Computed values

With rev-vdW-DF2, we obtain for CdCoCl<sub>4</sub> in C2/m, #12 (+1.2% (100) biaxial strain) a net spin moment of 0.50 Bohr magnetons per atom.
Calculations on LiMg2Pt in Fm-3m with LDA yield an atomic volume of 15.6 Å³ per atom.
With r²SCAN, we obtain for RuNiSi4 in R-3m an atomic volume of 13.9 Å³ per atom.
With PBE+D3, we obtain for MgHgI<sub>4</sub> in P-4m2, #115 an atomic volume of 41.5 Å³ per atom.